rubidium germanium chloride (R3m) / r²SCAN / density: 2.75 g/cm³ / energy above competing phases: 35 meV/atom / cohesive energy: 3.18 eV/atom
LMP (Pna2₁) / r²SCAN / density: 2.96 g/cm³ / energy above competing phases: 29 meV/atom / cohesive energy: 5.20 eV/atom; vs observed: LiMnPO4 (lithiophyllite, Pnma): density 3.542 g/cm³ (X-ray cell)
perovskite KNiF3 (Pm-3m) / r²SCAN / density: 3.99 g/cm³ / energy above competing phases: -24 meV/atom / cohesive energy: 4.27 eV/atom; vs observed: density 3.986 g/cm³ (cubic perovskite, 298 K, X-ray density)
tetragonal germania / r²SCAN / density: 6.22 g/cm³ / energy above competing phases: -472 meV/atom / cohesive energy: 5.00 eV/atom; vs observed: density 6.239 g/cm³ (tetragonal, 298 K), cohesive energy 340.9 kcal/mol, or 4.928 eV per atom (rutile)
zincblende aluminum nitride / r²SCAN / density: 3.26 g/cm³ / energy above competing phases: 24 meV/atom / cohesive energy: 5.80 eV/atom; vs observed: AlN (P63mc): cohesive energy 5.76 eV per atom (heats of formation); AlN (point group 6mm, P63mc): density 3.26 g/cm³
LiMnSiO₄ (P2₁2₁2₁) / r²SCAN / density: 3.68 g/cm³ / energy above competing phases: 17 meV/atom / cohesive energy: 5.53 eV/atom